{"compound": "RuAl (ruthenium aluminide)", "space_group": "Pm3̄m", "system": "decohesion at a (110) layer of silicon atoms substituting for ruthenium, Si coverage 1.99 nm⁻², i.e. 1 per 4 surface primitive cells, neutral supercell, 2.11 Å interplanar spacing at the cut, both fracture faces terminated by Ru and Al", "method": "RPBE on rescaled r2SCAN geometries", "remark": "not checked against measurements; may be of another magnetic state", "W_sep(with Si) − W_sep(pure) per Si atom for rigid cleavage [eV]": -1.05, "rigid-block cohesive strength estimated at the separation of maximum traction in r2SCAN [GPa]": 28.1, "relative shift of the maximum traction from the pure-crystal value, estimated at the opening of maximum traction in r2SCAN [%]": -6.5}